{"compound": "Ga2NiO4", "space_group": "R3m, No. 160", "method": "r2SCAN+U", "B/G": 2.84, "speed of longitudinal sound waves [km s⁻¹]": 6.96, "sound velocity vT (shear mode) [km s⁻¹]": 3.41, "mean sound velocity vm [km s⁻¹]": 3.83, "characteristic Debye temperature Θ [K]": 525, "amorphous limit of the lattice thermal conductivity [W/m-K]": 1.6}
{"compound": "Ga10CuLa3", "space_group": "Pmmm, No. 47", "method": "r2SCAN meta-GGA", "Bader volume averaged over La sites [Å^3]": 23.7, "Bader volume averaged over Cu sites [Å^3]": 14.7, "Bader volume averaged over Ga sites [Å^3]": 20.5}
{"compound": "SnPb3Br6Cl2", "space_group": "C2/m, No. 12", "method": "r2SCAN+rVV10", "cell volume per atom [Å3/atom]": 34}
{"compound": "YTlK2F6", "space_group": "R3, No. 146", "method": "r2SCAN with spin–orbit coupling", "spin splitting of the valence band [meV]": 0.00, "spin splitting of the conduction band [meV]": 6, "linear spin-splitting coefficient of the conduction band [eV Å]": 0.14}
{"compound": "Ga2Pd8Hf", "space_group": "C2/m, No. 12", "method": "r2SCAN meta-GGA", "abs(CQ) for Ga [MHz]": 18.3, "highest pure quadrupole resonance frequency of gallium [MHz]": 9.86}
{"compound": "ZrCl3", "space_group": "P63/mcm, No. 193", "method": "r2SCAN+rVV10", "Im ε_inter at ħω = 0.5 eV": 0.60, "Im ε_inter at ħω = 0.75 eV": 0.24, "Im ε_inter at ħω = 1 eV": 0.11, "Im ε_inter at ħω = 1.25 eV": 0.07, "Im ε_inter at ħω = 1.5 eV": 0.05, "Im ε_inter at ħω = 2 eV": 0.03}
{"compound": "Pd3La2P4", "space_group": "P-4m2, No. 115", "method": "r2SCAN meta-GGA", "formation energy from the elements [eV per atom]": -1.1}
{"compound": "CuAg2CsS2", "space_group": "C2/m, No. 12", "method": "HSE06 hybrid DFT", "calculated energy band gap [eV]": 2.6}
{"compound": "Pd2Ag3Au", "space_group": "Cmmm", "method": "r2SCAN meta-GGA", "elastic constant C11 [GPa]": 165, "elastic constant C12 [GPa]": 118, "elastic constant C13 [GPa]": 122, "elastic constant C22 [GPa]": 163, "elastic constant C23 [GPa]": 125, "elastic constant C33 [GPa]": 163}
{"compound": "U2Tl2O7", "space_group": "C2/m, No. 12", "method": "HSE06 hybrid DFT", "calculated energy band gap [eV]": 3.1}
{"compound": "AgCu7", "space_group": "P4/mmm, No. 123", "method": "r2SCAN meta-GGA", "remark": "metallic, and in good metals electrons carry most of the heat", "electronic thermal conductivity from the Wiedemann–Franz law at 300 K [W/m-K]": 340, "B/G": 3.05, "speed of longitudinal sound waves [km s⁻¹]": 4.83, "sound velocity vT (shear mode) [km s⁻¹]": 2.31, "mean sound velocity vm [km s⁻¹]": 2.60, "characteristic Debye temperature Θ [K]": 336, "amorphous limit of the lattice thermal conductivity [W/m-K]": 0.99}
{"compound": "Na2SO4", "space_group": "Pnma", "method": "r2SCAN meta-GGA", "energy above the ground-state hull [meV/atom]": 6, "cohesive energy of the solid [eV per atom]": 4.32, "D_calc [g/cm3]": 2.73, "lab value": "Na2SO4 (Fddd): cohesive energy = 4.26 eV per atom (enthalpy of atomisation at 298 K), density = 2.68 g/cm³ (anhydrous)"}